As4 Cu2 Mg2 Sr3 (P-3m1, #164) | r²SCAN | energy above hull 7 meV/atom | cohesive energy 3.59 eV/atom | density 4.75 g/cm³
dicalcium manganate (Cmce, #64) | r2SCAN+U | quadrupole coupling size (Mn) 1.88 MHz | highest NQR line (Mn) 0.564 MHz
Cs1 Ga1 I3 Li1 (P21/m, #11) | r2SCAN+rVV10 | theoretical least direct gap with spin-orbit coupling 3.19 eV
La2PdAu3Sn4 (P-4m2) | r²SCAN | width of hyperbolic range 0.00 eV | mean interband ε2 from 800 to 2500 nm 27
Au1 Ba2 Pt4 Sn3 (P-4m2, #115) | r²SCAN | density 11.1 g/cm³
Ca2 Cu1 H6 Li1 (Fm-3m, #225) | r²SCAN | volume 9.4 Å³ per atom
Li1 Np1 S1 Se1 (R3m, #160) | r²SCAN | nearest neighbours (Li–Se) 2.80 Å | nearest neighbours (Np–S) 2.81 Å
Fe5 W1 (P4/mmm, #123) | r²SCAN | log moment slope with log volume 0.96 | hydrostatic bulk modulus 195 GPa
Pd1 Ru1 Ti2 (P4/mmm, #123) | r²SCAN | plasma frequency 4.92 eV | rms Fermi velocity 3.79 ×10⁵ m/s | resistivity times mean free path 8.24 ×10⁻¹⁶ Ω m² | lowest plasma frequency 4.74 eV | highest plasma frequency 5.25 eV | resistivity times mean free path along best axis 7.33 ×10⁻¹⁶ Ω m²
Ge3 Mn1 V12 (Pmmm, #47) | r²SCAN | plasma frequency 2.35 eV | rms Fermi velocity 1.88 ×10⁵ m/s | resistivity times mean free path 18.2 ×10⁻¹⁶ Ω m² | lowest plasma frequency 2.19 eV | highest plasma frequency 2.43 eV | resistivity times mean free path along best axis 17.3 ×10⁻¹⁶ Ω m²
Ca2MgPd3As4 (P-4m2) | r²SCAN | energy of formation -0.82 eV per atom
Ba2ZnSe2F2 (P-4m2) | r²SCAN | volume 23.4 Å³ per atom
Nb3 O24 P6 Sb1 (Pc, #7) | r²SCAN | mean Bader basin volume (Nb) 8.9 Å³ | mean Bader basin volume (Sb) 15.9 Å³ | mean Bader basin volume (P) 2.8 Å³ | mean Bader basin volume (O) 16.8 Å³
C18H14O (P21, #4) | HSE06 | theoretical band gap 3.30 eV
In3 Ir1 Mg3 (P63/mmc, #194) | r²SCAN | unscreened plasma energy of free electrons 4.77 eV | least unscreened plasma energy over polarisations 4.27 eV | lowest plasmon 12.34 eV | plasmonic quality −ε1/ε2 at 633 nm 0.39 | sunlight absorbed by an opaque piece 33 % | daylight through a 10 nm film 19 %
ordered ScTe0.5S0.5 (P63/mmc, #194) | r²SCAN | field gradient Vzz (S) -1.04 ×10²¹ V/m² | field gradient's asymmetry (S) 0.00 | quadrupole coupling size (S) 1.74 MHz | highest NQR line (S) 0.872 MHz